* low-density a-InGaZnO<sub>4</sub> model with ρ = 4.75 g·cm⁻³, O atom (bonded to 3 Ga and 1 Zn at 1.93 to 2.10 Å), defect-free, quenched sample 2: r2SCAN with semicore states (remark: such values missed their lab check; a learned potential made the glass; the sign means little, as η is near 1) ¹⁷O NMR quadrupolar coupling parameter C_Q -1.60 MHz